DFT results

Task: estimate the BLYP result for Sn on the Al site in tetragonal AlPt<sub>3</sub> (space group P4/mbm) (1 in 8) (remark: doubtful: it includes the strain energy of another functional's geometry).
Answer: energy of substitution 2.22 eV

Q: What does PBEsol+DMFT give for Cu<sub>2</sub>Ni (space group P-3m1)?
A: The largest local d moment surviving at long times in the paramagnet is 0.197 μB, the largest instantaneous d-shell magnetic moment is 1.000 μB and the quasiparticle mass enhancement is 1.727.

Task: estimate the r2SCAN meta-GGA result for Pb on the Mg site in SnTi<sub>2</sub>Mg (space group P4/mmm) (1 in 8).
Answer: DOS near E<sub>F</sub> (about ±0.4 eV) 0.870 states/eV per atom

Q: What does GGA-PBEsol give for RuMoHf<sub>2</sub> (space group P4/mmm)?
A: The lowest zone-center optical phonon frequency (negative if imaginary) is 97.39 cm⁻¹.

Q: What does r²SCAN+rVV10 give for Cr<sub>3</sub>Si<sub>4</sub> (110) (space group I4/mmm) (4.3 Å film)?
A: The magnetic moment is 0.27 μB/atom.

Q: What does LDA (VWN) give for L12 TiAl3 (space group Pm-3m)?
A: The calculated electronic band gap is 0.00 eV.
In the lab, TiAl3 (phase not stated) shows a band gap of 0 eV (metallic, no gap).

Task: estimate the AM05 result for BaSrSnGe (space group C2).
Answer: DOS near E<sub>F</sub> (about ±0.4 eV) 0.403 states/eV per atom

Q: What does HSE06 hybrid DFT give for S on the As site (site 1 of 6) in ordered In<sub>0.625</sub>Ga<sub>0.375</sub>As (space group Pmm2) (1 in 16) (remark: doubtful: it includes the strain energy of another functional's geometry)?
A: The energy of substitution is 0.41 eV.

Task: estimate the HSE06+D3 result for a 2D form of Ga<sub>2</sub>Mg<sub>2</sub>S<sub>5</sub> (space group P-3m1) (2 layers).
Answer: mean NN distance 2.337 angstrom, geometric thickness (center to center of the outermost atoms) 27.32 angstrom and average layer-to-layer distance 15.31 angstrom

Task: estimate the GGA-PBEsol result for the (10-10) surface of Ba2Al (space group P-62m) (7.6 Å film).
Answer: electron work function 2.15 eV

Task: estimate the r2SCAN meta-GGA result for the (001) surface of Ca2Pd2In3 (space group C2/m) (13.6 Å film).
Answer: mean NN distance 2.807 angstrom, z<sub>max</sub> − z<sub>min</sub> of the slab's atomic positions 12.60 angstrom and shortest interatomic distance d<sub>min</sub> 2.727 angstrom

Task: estimate the r2SCAN meta-GGA result for the (11-20) surface of TiPdGe (space group P63mc) (6.3 Å film).
Answer: surface energy 1.84 J m-2

Q: What does PET-MAD-S 1.6 (machine-learned potential) give for P substituting for Se in a sheet of SnSe2 (1 in 24)?
A: The energy of substitution is 1.89 eV.

Task: estimate the SevenNet-l3i5 (machine-learned potential) result for Pt<sub>3</sub>PdZr<sub>2</sub>Mg<sub>2</sub> (space group Imm2).
Answer: transverse wave speed c<sub>T</sub> in a polycrystalline solid 1.568 km s⁻¹ and Debye temperature derived from elastic moduli 200.6 K

Task: estimate the HSE06 hybrid DFT result for GaIn<sub>4</sub>As<sub>3</sub>Sb<sub>2</sub> (11-20) (space group R3m) (4.4 Å film).
Answer: calculated minimum vertical band gap 2.163 eV

Q: What does PET-OMat-S (machine-learned potential) give for Si on the C site (4-fold site) in Al<sub>6</sub>C<sub>3</sub>N<sub>2</sub> (space group R-3m) (1 in 12)?
A: The energy of substitution is 3.62 eV.

Q: What does Stillinger-Weber (force field) give for Cd4S2SeTe (space group Amm2)?
A: The mean atomic volume is 27.7 Å3/atom.

Q: What does HSE06 hybrid DFT give for In<sub>4</sub>Rh<sub>5</sub>Nb (101) (space group P4/mmm) (11.9 Å film)?
A: The DOS near E<sub>F</sub> (about ±0.2 eV) is 0.368 states/eV per atom.

Q: What does r2SCAN meta-GGA give for ordered CdS<sub>0.75</sub>Se<sub>0.25</sub> (space group R3m)?
A: The lattice parameter a is 4.199 angstrom and the c-axis length is 82.38 angstrom.

Q: What does MS-B86bl give for Sr<sub>2</sub>OTe (110) (space group Cmcm) (4.1 Å film)?
A: The ionization potential (IP) is 3.75 eV.

Task: estimate the r2SCAN meta-GGA result for a neutral S vacancy (site 4 of 4) in Pb<sub>4</sub>Mg<sub>3</sub>S<sub>7</sub> (space group R-3m) (42-atom cell, from the pure elements).
Answer: ΔE<sub>f</sub> 3.74 eV

Task: estimate the r2SCAN meta-GGA result for CoRh<sub>4</sub> (10-11) (space group R-3m) (4.6 Å film) (remark: doubtful).
Answer: electron work function 4.82 eV

Q: What does GGA-PBEsol give for GaZnFe<sub>4</sub> (100) (space group C2/m) (14.0 Å film)?
A: The DOS near E<sub>F</sub> (about ±0.2 eV) is 0.685 states/eV per atom, the electron spin polarization in an energy window around E<sub>F</sub> is -20.14 % and the largest local spin magnetic moment μ<sub>spin</sub> is 2.563 μB.

Task: estimate the BEEF-vdW result for PdPt<sub>2</sub>Co (space group P4/mmm).
Answer: magnetic moment 0.74 μB/atom